hydroxylated wurtzite ZnO(0001), with 5.6 bridging OH per nm², surface Zn atom (bonded to 4 O, and to O of the adsorbate; 1.1 Å below the adsorbate-free surface's top heavy atom; one of 2 alike) beside the adsorbed product of the step OH* + EtOH → OEt* + H2O, coverage 0.92 per nm² by HSE06 ΔSCF on r²SCAN+rVV10 geometries (remark: the slab has an unscreened polarization field; the slab's own field lowers the top's lines by roughly 0.2 eV against the substrate's; its calibration, in a metal, may not carry over; the product may have lower forms) => Zn 2p3/2 binding energy (referenced to the vacuum level of the adsorbate-free surface, calibrated to one measured line) 1024.56 eV
MoI₂* + H* → MoI* + HI* on Si-terminated Mo₅Si₃(110) by RPBE//rev-vdW-DF2 (remark: the path's real top is probably higher; only an estimate, as no saddle converged; the top lies below the separated reactants or products) => ΔE‡ from the separately adsorbed reactants 2.41 eV
second transition state in the aqueous oxidation of the Si-Ge bond of Si(GeH3)2(OH)-GeH3 (a cluster model of SiGe) by H2O2 with NH3, 3 further explicit waters, etchant at 1 mol/L, its parts already together, multistep oxidation; at this point: Ge-O forms, Si-Ge breaks, O-O breaks and H transfer by ωB97M-V/SMD//B3LYP-D4 => Wiberg bond index (WBI) for the Si-Ge bond to the departing group 0.61, IAO charge on the central Si atom 0.90 e, leaving Ge atom charge (IAO) 0.09 e
orthorhombic hafnia (space group Pca2₁), H–Ti complex (Hᵢ–Ti_Hf), charge +1, C1 symmetry, local vibrational mode: the 3rd highest of 3, a bend or wag of H across its bond to O by PBEsol at r²SCAN's lattice => wave number within the harmonic approximation 869 cm⁻¹
CoI₂ on the mixed cobalt/silicon-terminated CoSi₂ (110) surface by RPBE//rev-vdW-DF2 (remark: the same calculation in rev-vdW-DF2 missed its lab check) => adsorption energy E_ads (negative = bound) -2.58 eV, energy of formation from Co(s), HI(g) and H₂(g) -2.09 eV
α-Ga2O3 (R-3c) with Nb on 1.56% of the Ga sites (6.5×10²⁰ cm⁻³), periodic array of neutral dopants, at the undoped r2SCAN lattice, no spin-orbit coupling by TASK on r²SCAN geometries (remark: not checked against measurements) => electron–dopant coupling strength (RMS matrix element × cell volume, Δk = 0.59 Å⁻¹, 1.04 eV from the CB edge) 36 eV Å³
anatase TiO₂ (101) (bulk I41/amd, free-standing slab, 6 cation layers), bare 2×1 supercell of 39 Å² with 2 Gd substituting for Ti and 1 O vacancy, dopants in cation layer 2 from the surface by r²SCAN on r²SCAN+rVV10 geometries (remark: not checked against measurements) => solution energy (taking up bixbyite Gd2O3 and giving off rutile TiO2) 0.736 eV per Gd, change in vacuum-level offset upon doping (face nearer the dopants minus far face) -0.49 eV
(100) silicon with a 2×1 dimer reconstruction and every dimer atom singly H-terminated, etch step (*Si)2(*SiH)SiH + F2(g) → (*Si)(*SiH)SiHF + *SiF (F2 breaking the Si-Si back bond; doped with As; As in place of a subsurface Si, two bonds from the site), lateral cell size: 1.18 nm² by rev-vdW-DF2//r²SCAN+rVV10 (remark: not checked against measurements; a state is metallic, and so sensitive to the k-mesh; for very heavy doping, and the dopant's effect is uncertain by about 0.1 eV) => ΔE (separated reactants → product) -6.47 eV
MoSi2 (space group I4/mmm), Cd on Si's site, rich limits set by the pure elements or spontaneous vacancies, ignoring other compounds by r²SCAN (remark: not checked against measurements; may not be converged with the cell's size) => dissolution energy of Cd from bulk Cd (Mo-rich) 2.01 eV, dissolution energy of Cd from bulk Cd (Si-rich) 2.71 eV
cubic ordered Mg₀.₂₅Zn₀.₇₅Se (space group P4̄3m), Zn-site Re, ordered alloy by r²SCAN => d_min(Re–Se), q = -1 2.52 angstrom, Δr(Re) from the lattice site, q = -1 0.53 angstrom
the aqueous cleavage of the Si-Ge bond of SiH3-GeH3 (a cluster model of SiGe) by HF2⁻ with NH4⁺, 3 further explicit waters, etchant at 1 mol/L, its parts already together, an alternative to the lowest path found, associative path by LC-ωPBE-D3(BJ)/SMD//B3LYP-D4 (remark: this method missed its lab check; ωB97M-V's barriers for Ge and SiGe are far above those from measured etch rates) => Gibbs energy of activation at 25 °C taken as the largest increase from the reactants or any preceding minimum 100.8 kJ mol⁻¹
lone H atom on free-standing monolayer h-BN with a four-atom defect hole consisting of one B site and its three neighbouring sites by RPBE-D3(0) on r²SCAN+rVV10 geometries (remark: barely checked against measurements) => binding energy at the most stable site (relative to the free atom, positive if bound) 1.52 eV, energy relative to ½ H₂, at its deepest site 0.77 eV, deepest-site energy with respect to the adsorbed atom on the undefected layer -1.47 eV
subsurface interstitial F under the N-terminated ε-TaN(10-11) surface, 1.2 F atoms/nm², most stable site 2.15 to 4.3 Å deep by r²SCAN+rVV10 on rescaled rev-vdW-DF2 geometries (remark: the same calculation in rev-vdW-DF2 missed its lab check on pure metals) => ΔE_abs = E(host + F) + ½ E(H₂, gas) − E(host) − E(HF, gas) 1.21 eV, relative energy vs. surface F 3.81 eV
interstitial oxygen close to the interface of SiO₂ with the (112̄0) face of 4H-SiC, 1.0 Å inside a-SiO₂ from interface 2, Si coordination number 2 (q = +2) and 2 (q = -2) by HSE06 (remark: one site in one model; includes a wider rearrangement of the stack; the defect moves or rebonds away from this site; its depth differs with its charge; this method missed its lab check) => ε(+2/+1) − E_VBM, 4H-SiC 1.94 eV, depth of the +2/+1 charge transition level below the conduction band edge of 4H-SiC 1.20 eV, trap energy E_T − E_V for the +2/+1 transition, with respect to the a-SiO₂ valence band 4.07 eV, separation between the amorphous SiO₂ conduction-band edge and the +2/+1 trap level, E_C − E_t 3.40 eV, ε(+1/0) − E_VBM, 4H-SiC 2.10 eV, depth of the +1/0 charge transition level below the conduction band edge of 4H-SiC 1.04 eV
8-formula-unit perovskite BaZrO₃ cell containing 1 Mg and 1 W in place of Zr atoms, most favorable arrangement found, cell and ions relaxed, space group C2/m, referred to pseudo-cubic axes a ≤ b ≤ c by r²SCAN+rVV10 (remark: this method missed its lab check; its symmetry isn't settled) => soft-mode wavenumber along a 61 cm⁻¹, soft-mode wavenumber along b 61 cm⁻¹, soft phonon frequency for polarization along c 78 cm⁻¹, a-axis soft-mode contribution normalized to the a-axis ionic dielectric constant 0.37, soft-mode fraction of the ionic dielectric constant along b 0.37, soft-mode share of the c-axis lattice permittivity 0.12
monolayer SnGeS₂ in the SnS structure, Ge and S on top, Sn and S at the bottom, polar displacement along the cell diagonal, own relaxed lattice by r²SCAN (remark: not checked against measurements) => energy measured from that of the polar phase 108.85 meV per 4-atom cell
GaN(101̄0) fully covered with Ga-NH₂ and N-H groups (one NH₂ per top Ga, one H per top N), Br atom (no bond to the surface; accepting 5 H bonds from N) of reacted HBr (split into Br (with no bond to the surface) and H (on N)), adsorbed at an areal density of 1.01/nm² by r²SCAN+rVV10 (remark: other products may be lower) => min. accepted H-bond length (H···A, donor N) 2.24 angstrom, height relative to the topmost heavy atom of the surface before adsorption 1.2 angstrom
zincblende gallium(III) arsenide, Ga-site Mn, charge 0, spin 2, about C3v symmetry, nucleus: As with 4 Ga at 2.44 to 2.45 Å, 6.21 Å from the atom with the most spin, mean of 6 alike by PBEsol on HSE06 geometries => ⁷⁵As nuclear quadrupole coupling constant -4.57 MHz, Voronoi spin population of the atom 0.007 electrons
regular Si-O bond near the Al₂O₃/Si(001) interface, 0.0 Å into the Si from interface 1, the upper (001) face of Si against Al2O3, total charge 0, reaction: Si-O + HF → Si-F + H-O by HISS (remark: one path at one site in one model; not checked against measurements) => initial-state energy relative to the isolated neutral site and gas-phase HF -0.45 eV, transition-state energy relative to the isolated neutral site and gas-phase HF 2.08 eV, energy change from the isolated neutral site and gaseous HF to the final state 0.99 eV
amorphous phase of In-Ga-Zn-O with 3:2:1 cation stoichiometry, Ga atom (neighbours O at 1.87, 1.89 and 1.92 Å; H at 1.68 and 1.79 Å; nearest metal Ga at 3.15 Å; 1.59 Å from the defect) at an O vacancy holding two H (charge 0; as two H on metals; the missing O was bonded to 2 In and 2 Ga; nearest metals Ga at 1.6 Å, Ga at 1.9 Å, In at 2.9 Å, In at 3.4 Å and In at 3.5 Å) by LAK on r²SCAN geometries (remark: such values missed their lab check; a learned potential made the glass; includes a lasting rearrangement of the glass) => nuclear quadrupole coupling constant C_Q of ⁷¹Ga -9.1 MHz, asymmetry parameter η of the electric field gradient tensor 0.64
Ga vacancy near the pseudomorphic Al₀.₂₅Ga₀.₇₅N/GaN(0001) interface, 4.2 Å into GaN from interface 2, N-face GaN (0001̄) / Al₀.₂₅Ga₀.₇₅N, 4-fold N coordination by r²SCAN (remark: one site in one model; shallow levels aren't counted; the defect moves or rebonds away from this site; includes a wider rearrangement of the stack) => stable charge state q at E_F = E_V (GaN) 3 e, q(E_F = E_CBM), GaN -3 e
α-cristobalite SiO₂(101) with a single-silanol surface concentration of 4.9 × 10¹⁴ cm⁻², reaction O-SiH2(NHtBu)* + NH2 → O-SiH(NHtBu)* + NH3 (hydrogen abstraction by a radical; following O-H* + SiH2(NHtBu)2 → O-SiH2(NHtBu)* + tBuNH2; the grafted Si is bonded to one O of the surface), computational cell spanning 1.63 nm^2 by rev-vdW-DF2//r²SCAN+rVV10 (remark: not checked against measurements) => ΔE from infinitely separated reactants to infinitely separated products -0.95 eV, ΔE (separated reactants → adsorbed products, before desorption) -1.56 eV, desorption energy of the gaseous byproduct 0.62 eV
Si₀.₅Ge₀.₅(100) dimer row with OH on Si and H on Ge in every dimer, alternating side to side, band of the Ge-H stretch of GeH bonded to Ge and two Si (one mode per cell) at the reacting site after the step O-H* + SiMe3(NMe2) → O-SiMe3* + HNMe2, slab model with a cell area of 1.2 nm² by r²SCAN+rVV10 (remark: not checked against measurements; one random arrangement of the alloy; the product may have lower forms) => I_IR per cell (E ⊥ surface) 26 km/mol
an extra Rh atom in amorphous Zn2SiO4, charge 0, mean over cells' lowest sites by r²SCAN (remark: not checked against measurements; a learned potential made the glass; the glass settled further in some cells) => solution energy relative to bulk Rh 2.51 eV, solution energy with a gas-phase Rh atom as reference -2.89 eV
a-InZnO (In:Zn = 2:1), Zn atom (bonded to 4 O; to 5 O without the defect; 3.80 Å from the defect) at interstitial H (charge -1; as a hydroxyl; nearest metals Zn at 2.4 Å, Zn at 2.6 Å, In at 2.7 Å, In at 2.8 Å and In at 2.8 Å) by LAK on r²SCAN geometries (remark: such values missed their lab check; a learned potential made the glass; it may ionize in a larger cell; metals trap two of the electrons, and in HSE06 such forms are almost never as stable as charge +1) => zinc-67 quadrupolar coupling C_Q -22.6 MHz
gas-phase dissociative ionization e⁻ + RuH(hfac)(CO)2 → RuH(hfac)(CO)⁺ + CO + 2 e⁻, hfac: hexafluoroacetylacetonato by PBE0-D3(BJ)//ωB97X-D3(BJ) (remark: not checked against measurements) => thermodynamic threshold energy at 0 K 10.96 eV
the reaction H2O* → OH* + H* on Ru(10-15) precovered with 1.8 (EtCp) per nm², 1.69 nm² cell by RPBE//rev-vdW-DF2 (remark: any barrier to entering the layer is left out) => apparent activation energy relative to the gas-phase reactant 0.58 eV
aqueous F⁻ ring opening of SiH₂(SiH₂)₅ at the SiH₂-SiH₂ Si-Si bond (cluster representation of a-Si), 3 additional explicit water molecules, 1 M etchant, associative mechanism by LC-ωPBE-D3(BJ)/SMD//B3LYP-D4 (remark: this method missed its lab check) => product-complex free energy at 25 °C, referenced to the free reactants -11.4 kJ mol⁻¹
a-InGaO (In:Ga = 1:5), O atom (bonded to 3 Ga; 3.49 Å from the defect) at an O vacancy (charge 0; the missing O was bonded to 3 Ga; nearest metals Ga at 1.5 Å, Ga at 1.6 Å, Ga at 2.1 Å, Ga at 3.3 Å and Ga at 3.4 Å) by LAK on r²SCAN geometries (remark: such values missed their lab check; a learned potential made the glass) => ¹⁷O quadrupole coupling C_Q (eQV_zz/h) 4.47 MHz
amorphous In-Ga oxide (In:Ga = 2:1), O atom (bonded to 4 In; 3.54 Å from the defect) at interstitial H (charge +1; as a hydroxyl; nearest metals In at 2.4 Å, In at 2.4 Å, In at 2.7 Å, Ga at 2.7 Å and Ga at 2.9 Å) by r²SCAN (remark: such values missed their lab check; a learned potential made the glass) => ¹⁷O quadrupole coupling C_Q (eQV_zz/h) 2.31 MHz, asymmetry parameter η of the electric field gradient tensor 0.79
gas-phase dissociative ionization e⁻ + SbCl3(PMe3) → SbCl3 + PMe3⁺ + 2 e⁻ by r²SCAN-D4//ωB97X-D3(BJ) (remark: not checked against measurements) => thermodynamic threshold energy at 0 K 8.27 eV
Mo on Al's site near the interface of amorphous Al2O3 on monolayer MoS2, 2.9 Å into the amorphous Al2O3 from interface 1, at a site bonded to 4 O, Fermi level at the VBM of monolayer MoS2, against bcc Mo and fcc Al by r²SCAN+rVV10 (remark: one site in one model; not checked against measurements) => defect formation energy E_f for q = +3 1.84 eV, defect formation energy E_f for q = +2 1.75 eV